First-principles data

gaseous GeBr⁻, triplet, anion of: bromogermylidyne radical by ωB97X-D3(BJ) -> zero-point energy correction 0.013 eV, ω$_{e}$ 216 cm-1